{"formula": "OH-terminated amorphous SiO2 (4.1 OH nm⁻²)", "case": "surface O atom (bonded to Si, and to Si of the adsorbate; 0.5 Å below the adsorbate-free surface's top heavy atom) beside reacted SiH3(NiPr2) (split into C6H16NSi (on O) and H (on Si)), 0.69 nm⁻² coverage", "xc": "PBEsol ΔSCF on r2SCAN+rVV10 geometries", "remark": "its lab check passed, but had no case like this; one small patch, and a learned potential made the glass; the surface is metastable, as it has a lower form; other products may be lower", "O 1s binding energy (referenced to the vacuum level of the adsorbate-free surface, calibrated to one measured line) [eV]": 538.13, "O 1s BE shift from the substrate signal [eV]": -0.03}
{"formula": "amorphous Al2O3 with 7.2 OH per nm²", "case": "surface O atom (bonded to H and Al, and to Al of the adsorbate; 0.2 Å below the adsorbate-free surface's top heavy atom) beside reacted AlMe3 (split into C2H6Al (on O) and CH3 (on Al)), coverage 0.90 per nm²", "xc": "HSE06 ΔSCF on r2SCAN+rVV10 geometries", "remark": "its lab check passed, but had no case like this; one small patch, and a learned potential made the glass; the surface is metastable, as it has a lower form; other products may be lower", "O 1s binding energy (referenced to the vacuum level of the adsorbate-free surface, calibrated to one measured line) [eV]": 537.89, "O 1s BE shift from the substrate signal [eV]": 1.90}
{"formula": "aminated monoclinic HfO2(001), with 3.8 bridging NH2 and 3.8 bridging OH per nm²", "case": "O atom (in C5H7O2; bonded to C, and to Hf of the surface) of reacted acetylacetone (enol) (split into C5H7O2 (on Hf) and H (on N)), coverage 0.95 per nm²", "xc": "r2SCAN ΔSCF on r2SCAN+rVV10 geometries", "remark": "its lab check passed, but had no case like this; the surface is metastable, as it has a lower form; other products may be lower", "O 1s binding energy (referenced to the vacuum level of the adsorbate-free surface, calibrated to one measured line) [eV]": 536.52, "O 1s BE shift from the substrate signal [eV]": 1.81, "initial-state part of BE(O 1s) − BE(substrate O 1s) [eV]": 1.15, "O 1s core-level shift from the substrate line (final-state part only) [eV]": 0.66}